HSE06 predicts that Y3LuS4Te2 [C2] has a calculated band gap of 2.57 eV.